DFT results

Within r2SCAN+rVV10, tetragonal BaLi2S2 (I4/mmm, No. 139) is found to have a G of 31 GPa and an elastic modulus of 77 GPa. Sc2Ge2O7 (P43212) was studied in r2SCAN+rVV10, where its G equals 75 GPa and its elastic modulus equals 196 GPa.